Compound; Space group; Case; Method; Remark; Result
intermetallic Ti₂MoAu; P4/mmm; (110)-oriented surface, slab thickness = 4.5 Å; DFT-PBEsol; -; work function 4.31 eV
C54 TiSi₂; Fddd; cerium atom occupying a titanium lattice site (Ce_Ti), 1 of 12 replaced; DFT-PBEsol; -; "lattice constant a 4.817 Å; lattice constant b 8.255 Å; lattice constant c 8.636 Å; mean distance from the doped site to its 10 nearest neighbours 2.811 Å; change in volume per atom 3.816 %"
rocksalt InSe; -; gadolinium atom occupying an indium lattice site (Gd_In), 1 of 16 replaced; SCAN+rVV10; doubtful: it includes the strain energy of another functional's geometry; substitution energy -2.98 eV
RbLiBr2; P4/nmm; Se substituting for Br (6-fold site), 1 in 16; DFT-r2SCAN; doubtful: the cell's symmetry or starting geometry may have kept it from a lower structure; substitution energy 3.12 eV
Mn4Ir2Rh4Pt2AlGa3; Fmm2; -; DFT-PBEsol; -; "density 12.50 g/cm³; mean distance to the nearest neighbour 2.591 Å; lattice constant a 8.501 Å; lattice constant b 8.505 Å; lattice constant c 12.07 Å; mean distance from Al to its 14 nearest neighbours 2.774 Å"
manganese germanide Mn₃Ge; Pm3̄n; -; DFT-r2SCAN; doubtful; energy of formation -0.04 eV per atom
ordered MgSn₀.₇₅Ge₀.₂₅N₂; P1; -; PET-OMAD-S (machine-learned potential); -; "shear modulus (Hill average) 66.06 GPa; Young's modulus (Hill average) 169.9 GPa; highest zone-centre vibration of the computed cell 684.1 cm⁻¹; energy of mixing from MgGeN2 and MgSnN2 in the Pna21 structure 8.081 meV/atom; Poisson's ratio (Hill average) 0.286; longitudinal speed of sound in a polycrystal 6.674 km/s"
vanadium platinum sulfide VPt₃S₈; P3̄m1; -; PBEsol+DMFT; -; "largest lasting moment of a d shell in the paramagnet 1.088 μB; largest instantaneous moment of a d shell 1.994 μB"
intermetallic FeCo₄Ni₃; R3m; -; MACE-MPA-0 (machine-learned potential); -; volume 11.1 Å³ per atom
cobalt nickel germanide CoNi₃Ge₄; Pm; neutral germanium vacancy (V_Ge) (site 3 of 4), 32-site supercell; DFT-r2SCAN; -; density of states within about 0.4 eV of the Fermi level 0.412 states/eV per atom
ordered Sc₀.₅In₀.₂₅Al₀.₂₅N; P4/mmm; -; MACE-MPA-0+D3(BJ) (machine-learned potential); -; bulk modulus 211 GPa
calcium zinc aluminum germanide Ca₂Zn₄AlGe₃; P4̄m2; nickel atom occupying a zinc lattice site (Ni_Zn) (site 3 of 3), 1 of 16 replaced; DFT-r2SCAN; -; density of states within about 0.4 eV of the Fermi level 0.197 states/eV per atom
intermetallic Pt₃Ni₂Al; Cmmm; -; DFT-PBEsol; -; bulk modulus 236 GPa
beta-Nb₂C; P3̄1m; -; PBEsol+DMFT; -; "largest lasting moment of a d shell in the paramagnet 0.051 μB; largest instantaneous moment of a d shell 1.690 μB"
cubic CaSiO3 perovskite; Pm-3m; Sb substituting for Ca, 1 in 8; r2SCAN+D3(BJ); -; "net spin moment of the cell 1 μB; largest spin moment on one atom 0.459 μB"
Pd5Au; Cmmm; -; PET-OMat-S (machine-learned potential); -; bulk modulus 160 GPa
magnesium carbide MgC₂; P4₂/mnm; niobium atom occupying a magnesium lattice site (Nb_Mg), 1 of 16 replaced; DFT-HSE06; -; substitution energy 1.16 eV
intermetallic TaNb₁₄Mo; P4/mmm; neutral niobium vacancy (V_Nb) (site 5 of 5), 32-atom supercell, elemental reference states; DFT-PBEsol; -; defect formation energy 3.01 eV
gold copper indium telluride AuCuIn₂Te₄; C2; -; DFT-PBEsol; -; computed band gap 0.00 eV
intermetallic PdAu₄In₂; Cmmm; cadmium atom occupying an indium lattice site (Cd_In), 1 of 8 replaced; r2SCAN+SOC; -; density of states within about 0.4 eV of the Fermi level 0.349 states/eV per atom
ordered Si₀.₅Ge₀.₅; Cm; -; HSE06@PBE; -; computed smallest direct gap 1.592 eV
intermetallic ZrRuIn; -; slab model of the (010) surface, ~12 Å thick ({001} of the parent tetragonal lattice), outermost In replaced by Cd; DFT-PBEsol; -; "mean distance to the nearest neighbour 2.707 Å; height between the outermost atoms 9.447 Å; distance from a replaced site to the nearest atom of the rest of the film 2.802 Å"
Ca2Mg3La; P4/mmm; (110) surface, 11.0 Å film; r2SCAN+SOC; -; surface energy 0.68 J/m²
intermetallic Ir₂AuZn₃; Cmmm; neutral iridium vacancy (V_Ir), 24-site supercell; DFT-HSE06; -; density of states within about 0.4 eV of the Fermi level 0.209 states/eV per atom
lithium strontium copper fluoride LiSrCuF₆; P312; neutral helium interstitial defect (Heᵢ), 27-site supercell; DFT-r2SCAN; -; "net spin moment of the cell 6 μB; largest spin moment on one atom 1.240 μB"
Ta3In; P4/mmm; (110) surface, 7.2 Å film; PET-OMat-S (machine-learned potential); -; surface energy 1.84 J/m²
Pb3CdS2Se2; R-3m; -; PET-OMat-S (machine-learned potential); -; lowest optical phonon at the zone centre (negative if imaginary) 29.37 cm⁻¹
intermetallic Au₆Cu₅; Immm; (001)-oriented surface, slab thickness = 17.8 Å; DFT-r2SCAN; -; density of states within about 0.2 eV of the Fermi level 0.279 states/eV per atom
ordered Ta₂Te₂.₅Se₀.₅; Pm; -; SOGGA; doubtful: it includes the strain energy of another functional's geometry; energy of formation -0.41 eV per atom
intermetallic Ni₅Al; Pmmn; -; MEAM (force field); doubtful: it relaxed to a cell whose proportions differ from the given one's by over 8%; "shear modulus (Hill average) 101.5 GPa; Young's modulus (Hill average) 256.9 GPa; Poisson's ratio (Hill average) 0.265; longitudinal speed of sound in a polycrystal 6.346 km/s; transverse speed of sound in a polycrystal 3.587 km/s; elastic Debye temperature 530.2 K"
intermetallic V₃Sn; P4/mmm; neutral vanadium vacancy (Vac_V) (site 1 of 2), 32-atom supercell, V-rich conditions; DFT-r2SCAN; -; defect formation energy 2.26 eV
Zr2SiAsTe2; P-4m2; -; rev-vdW-DF2; -; density of states within about 0.4 eV of the Fermi level 0.294 states/eV per atom